## monoclinic Na2N2C2SO in Pm
rVV10 results
mean distance from the Na site to its 2 nearest neighbours: 2.406 Å

## monoclinic Na2MgZnSTe2 in Cm
DFT-r2SCAN results
mean distance from the Na site to its 2 nearest neighbours: 2.854 Å